DFT results

Crystal; Symmetry; Case; Functional; Heat of solution of hydrogen on the carbon sublattice [eV]; ΔH_sol(H on C site) at saturation [eV]; Volume change per H atom substituting for C [Å^3]
Hf3WC4; Cmmm; H at infinite dilution; r²SCAN; -0.19; 0.04; 1.2